gaseous NiCl2(py)⁻, doublet, anion of: dichloro(pyridine)nickel by ωB97X-D3(BJ) → Hirshfeld charge on the Ni atom -0.05 e, Hirshfeld charge on each Cl atom -0.48 e, Hirshfeld charge on the pyridine ligand 0.03 e, Hirshfeld spin population on the Ni atom 0.94, Hirshfeld spin population on each Cl atom 0.02, Hirshfeld spin population on the pyridine ligand 0.02